DFT results

Task: estimate the vdW-DF3-opt2 result for Cd2HgS2Se (Cmc21, No. 36).
Answer: theoretical VBM–CBM gap 0.22 eV

Q: What does PBEsol+DMFT give for Ni6Ga2N (Fm-3m, No. 225)?
A: The theoretical VBM–CBM gap is 0.00 eV.

Q: What does BEEF-vdW give for the Ta2Nb3Ru (010) surface (Cmmm, No. 65) (20.4 Å thick layer)?
A: The theoretical VBM–CBM gap is 0.00 eV.

Q: What does HSE give for the FePt3Ga (001) surface (C2/c, No. 15) (4.4 Å thick layer)?
A: The theoretical VBM–CBM gap is 0.00 eV.